With HSE06 on r2SCAN geometries, we obtain for an O atom (bonded to 3 In and 1 Ga; 3.11 Å from the defect) at interstitial H (charge -1; as a hydroxyl; nearest metals Ga at 2.4 Å, In at 2.5 Å, Zn at 2.5 Å, In at 2.8 Å and In at 2.8 Å) in non-crystalline InGaZnO₄ formed by cooling at 270 kelvin per picosecond (remark: such values missed their lab check; a learned potential made the glass; metals trap two of the electrons, and in HSE06 such forms are almost never as stable as charge +1; includes a lasting rearrangement of the glass) a C_Q(¹⁷O) of -2.49 MHz.
With LAK on r2SCAN geometries, we obtain for an O atom (bonded to 1 Ga and 3 Zn; 3.66 Å from the defect) at interstitial H (charge -1; as H on metal; nearest metals Zn at 1.6 Å, Zn at 1.6 Å, Zn at 2.6 Å, Zn at 2.8 Å and Zn at 3.5 Å) in amorphous Ga-Zn-O with Ga:Zn = 1:2 (remark: such values missed their lab check; a learned potential made the glass; usually not the lowest form at this charge; includes a lasting rearrangement of the glass) a C_Q(¹⁷O) of -1.74 MHz.
With r2SCAN meta-GGA, we obtain for an O atom (of a hydroxyl; neighbours Ga at 2.06 Å (which has 5 O), Zn at 2.07 Å (4 O), In at 2.36 Å (5 O); H at 0.976 Å; 0.98 Å from the defect) at an O vacancy holding two H (charge +2; as one H on metal and a hydroxyl; the missing O was bonded to 1 In, 1 Ga and 1 Zn; nearest metals Ga at 2.1 Å, Zn at 2.5 Å, In at 2.7 Å, Zn at 3.3 Å and Ga at 3.5 Å) in amorphous In-Ga-Zn oxide (In:Ga:Zn = 1:3:6) (remark: such values missed their lab check; a learned potential made the glass) a C_Q(¹⁷O) of -5.58 MHz and a η_Q of 0.54.
With LAK on r2SCAN geometries, we obtain for an O atom (bonded to 2 In and 1 Ga; 3.17 Å from the defect) at an O vacancy (charge 0; the missing O was bonded to 3 In and 1 Ga; nearest metals Ga at 1.8 Å, In at 1.8 Å, In at 2.2 Å, In at 2.5 Å and Ga at 3.3 Å) in amorphous In-Ga-O with In:Ga = 1:1 (remark: such values missed their lab check; a learned potential made the glass) a C_Q(¹⁷O) of 5.03 MHz.
Calculations on an O atom (bonded to 4 Ga; 2.90 Å from the defect) at an O vacancy (charge 0; the missing O was bonded to 3 Ga; nearest metals Ga at 1.6 Å, Ga at 1.6 Å, Ga at 2.3 Å, Ga at 3.3 Å and Ga at 3.7 Å) in amorphous Ga-Zn-O with Ga:Zn = 5:1 with HSE06 on r2SCAN geometries (remark: such values missed their lab check; a learned potential made the glass) yield a C_Q(¹⁷O) of 2.25 MHz.
With r2SCAN meta-GGA, we obtain for an O atom (bonded to 2 Ga and 1 Zn at 1.83 to 1.96 Å) in amorphous Ga-Zn oxide (Ga:Zn = 1:1) (defect-free, quenched sample 1) (remark: such values missed their lab check; a learned potential made the glass) a C_Q(¹⁷O) of 5.28 MHz and a η_Q of 0.73.
Calculations on an O atom (bonded to 2 In and 1 Zn; to 2 In and 2 Zn without the defect; 3.36 Å from the defect) at an O vacancy (charge 0; the missing O was bonded to 1 In and 3 Zn; nearest metals In at 1.5 Å, Zn at 1.5 Å, Zn at 2.4 Å, Zn at 2.9 Å and In at 3.5 Å) in a-In–Ga–Zn–O with cation ratio In:Ga:Zn = 5:1:6 with LAK on r2SCAN geometries (remark: such values missed their lab check; a learned potential made the glass; it may ionize in a larger cell) yield a C_Q(¹⁷O) of 2.76 MHz.
With r2SCAN meta-GGA, we obtain for an O atom (bonded to 1 In and 3 Zn; 3.09 Å from the defect) at interstitial H (charge -1; as H on metal; nearest metals Zn at 1.7 Å, Zn at 1.7 Å, Zn at 2.6 Å, Zn at 2.6 Å and Zn at 2.7 Å) in amorphous In-Zn-O with In:Zn = 1:3 (remark: such values missed their lab check; a learned potential made the glass; usually not the lowest form at this charge) a C_Q(¹⁷O) of -1.76 MHz and a η_Q of 0.87.
Calculations on an O atom (bonded to 2 In and 1 Ga; 3.48 Å from the defect) at interstitial H (charge +1; as a hydroxyl; nearest metals Zn at 2.4 Å, In at 2.6 Å, Ga at 2.6 Å, In at 2.8 Å and In at 3.1 Å) in a-In–Ga–Zn–O with cation ratio In:Ga:Zn = 5:1:3 with r2SCAN meta-GGA (remark: such values missed their lab check; a learned potential made the glass) yield a C_Q(¹⁷O) of 4.45 MHz and a η_Q of 0.22.
Calculations on an O atom (bonded to 4 In and 1 Zn at 2.03 to 2.58 Å) in amorphous In-Zn-O with In:Zn = 5:1 (defect-free, melt-quenched sample 2) with r2SCAN meta-GGA (remark: such values missed their lab check; a learned potential made the glass) yield a C_Q(¹⁷O) of -0.76 MHz and a η_Q of 0.64.
Calculations on an O atom (bonded to 1 In, 1 Ga and 1 Zn at 1.92 to 2.03 Å) in amorphous In-Ga-Zn oxide (In:Ga:Zn = 1:2:1) (defect-free, quenched sample 3) with HSE06 on r2SCAN geometries (remark: such values missed their lab check; a learned potential made the glass) yield a C_Q(¹⁷O) of 3.76 MHz.
Calculations on an O atom (bonded to 1 In and 2 Ga; 3.27 Å from the defect) at interstitial H (charge +1; as a hydroxyl; nearest metals Ga at 2.5 Å, Ga at 2.5 Å, Ga at 2.7 Å, Ga at 3.3 Å and Ga at 3.5 Å) in amorphous In-Ga-O with In:Ga = 1:2 with r2SCAN meta-GGA (remark: such values missed their lab check; a learned potential made the glass) yield a C_Q(¹⁷O) of 5.00 MHz and a η_Q of 0.22.
With r2SCAN meta-GGA, we obtain for an O atom (bonded to 4 In; 3.35 Å from the defect) at interstitial H (charge -1; as H on metal; nearest metals In at 1.7 Å, In at 1.9 Å, In at 2.7 Å, In at 2.8 Å and In at 3.4 Å) in amorphous In-Zn-O with In:Zn = 1:1 (remark: such values missed their lab check; a learned potential made the glass; usually not the lowest form at this charge; the sign means little, as η is near 1) a C_Q(¹⁷O) of 1.33 MHz and a η_Q of 0.92.
With HSE06 on r2SCAN geometries, we obtain for an O atom (bonded to 3 Ga; 3.61 Å from the defect) at an O vacancy holding one H (charge -1; as H on metal; the missing O was bonded to 3 Ga; nearest metals Ga at 1.3 Å, Ga at 1.8 Å, Ga at 2.5 Å, Ga at 3.0 Å and Ga at 3.1 Å) in amorphous Ga2O3 (remark: such values missed their lab check; a learned potential made the glass; metals trap two of the electrons, and in HSE06 such forms are almost never as stable as charge +1) a C_Q(¹⁷O) of 6.33 MHz.
Calculations on an O atom (bonded to 2 Ga and 1 Zn; 2.86 Å from the defect) at an O vacancy (charge +2; the missing O was bonded to 1 In and 2 Ga; nearest metals Ga at 2.6 Å, In at 2.7 Å, Ga at 3.1 Å, Ga at 3.3 Å and Zn at 3.4 Å) in a-In–Ga–Zn–O with cation ratio In:Ga:Zn = 1:4:1 with LAK on r2SCAN geometries (remark: such values missed their lab check; a learned potential made the glass; includes a lasting rearrangement of the glass) yield a C_Q(¹⁷O) of 6.42 MHz.
Calculations on an O atom (bonded to 3 In and 1 Zn; 3.95 Å from the defect) at an O vacancy holding one H (charge +1; as H on metal; the missing O was bonded to 2 In and 1 Ga; nearest metals In at 2.1 Å, In at 2.4 Å, Zn at 2.6 Å, Ga at 2.7 Å and Zn at 3.1 Å) in a-In–Ga–Zn–O with cation ratio In:Ga:Zn = 2:1:1 with HSE06 on r2SCAN geometries (remark: such values missed their lab check; a learned potential made the glass) yield a C_Q(¹⁷O) of -2.68 MHz.
With LAK on r2SCAN geometries, we obtain for an O atom (bonded to 4 In; 3.19 Å from the defect) at an O vacancy holding one H (charge -1; as H on metal; the missing O was bonded to 3 In; nearest metals In at 1.5 Å, In at 2.1 Å, In at 2.4 Å, Zn at 2.4 Å and In at 3.6 Å) in amorphous In-Zn-O with In:Zn = 2:1 (remark: such values missed their lab check; a learned potential made the glass; it may ionize in a larger cell; metals trap two of the electrons, and in HSE06 such forms are almost never as stable as charge +1; includes a lasting rearrangement of the glass) a C_Q(¹⁷O) of -1.57 MHz.
With r2SCAN meta-GGA, we obtain for an O atom (bonded to 1 In and 2 Ga at 1.86 to 2.12 Å) in a-In–Ga–Zn–O with cation ratio In:Ga:Zn = 2:2:1 (defect-free, melt-quenched sample 8) (remark: such values missed their lab check; a learned potential made the glass) a C_Q(¹⁷O) of 4.53 MHz and a η_Q of 0.40.
With r2SCAN meta-GGA, we obtain for an O atom (bonded to 1 Ga and 3 Zn at 1.87 to 2.21 Å) in a-In–Ga–Zn–O with cation ratio In:Ga:Zn = 1:1:2 (defect-free, melt-quenched sample 3) (remark: such values missed their lab check; a learned potential made the glass) a C_Q(¹⁷O) of -4.57 MHz and a η_Q of 0.76.
With r2SCAN meta-GGA, we obtain for an O atom (bonded to 3 In; 3.67 Å from the defect) at an O vacancy holding one H (charge +1; as H on metal; the missing O was bonded to 4 In; nearest metals In at 2.2 Å, In at 2.2 Å, In at 2.4 Å, In at 2.6 Å and In at 3.6 Å) in am-In₂O₃ (remark: such values missed their lab check; a learned potential made the glass; includes a lasting rearrangement of the glass) a C_Q(¹⁷O) of 4.90 MHz and a η_Q of 0.76.
With LAK on r2SCAN geometries, we obtain for an O atom (bonded to 3 In and 1 Zn; 3.53 Å from the defect) at an O vacancy (charge +2; the missing O was bonded to 2 In, 1 Ga and 1 Zn; nearest metals In at 2.1 Å, In at 2.3 Å, Ga at 2.4 Å, Zn at 2.9 Å and Ga at 3.3 Å) in amorphous In-Ga-Zn oxide (In:Ga:Zn = 3:1:2) (remark: such values missed their lab check; a learned potential made the glass; includes a lasting rearrangement of the glass) a C_Q(¹⁷O) of 2.37 MHz.
With r2SCAN meta-GGA, we obtain for an O atom (bonded to 2 In and 2 Zn; 2.95 Å from the defect) at an O vacancy (charge +2; the missing O was bonded to 1 In and 3 Zn; nearest metals Zn at 2.0 Å, Zn at 2.3 Å, In at 2.4 Å, Zn at 2.6 Å and Zn at 3.3 Å) in a-In–Ga–Zn–O with cation ratio In:Ga:Zn = 1:1:4 (remark: such values missed their lab check; a learned potential made the glass; the sign means little, as η is near 1) a C_Q(¹⁷O) of 3.71 MHz and a η_Q of 0.98.
Calculations on an O atom (neighbours In at 2.06 Å (which has 4 O), In at 2.20 Å (6 O), In at 2.20 Å (6 O), In at 2.42 Å (5 O); 2.83 Å from the defect) at an O vacancy (charge 0; the missing O was bonded to 2 In and 1 Ga; nearest metals Ga at 1.8 Å, In at 2.1 Å, In at 2.6 Å, In at 3.1 Å and In at 3.2 Å) in a-In–Ga–Zn–O with cation ratio In:Ga:Zn = 10:1:1 with LAK on r2SCAN geometries (remark: such values missed their lab check; a learned potential made the glass; it may ionize in a larger cell) yield a C_Q(¹⁷O) of -2.42 MHz and a η_Q of 0.28.
With HSE06 on r2SCAN geometries, we obtain for an O atom (bonded to 1 In, 1 Ga and 1 Zn; 2.60 Å from the defect) at interstitial H (charge -1; as H on metal; nearest metals In at 1.9 Å, Ga at 2.0 Å, Ga at 2.1 Å, Ga at 2.8 Å and Zn at 3.4 Å) in a-In–Ga–Zn–O with cation ratio In:Ga:Zn = 4:2:3 (remark: such values missed their lab check; a learned potential made the glass; usually not the lowest form at this charge) a C_Q(¹⁷O) of 5.66 MHz.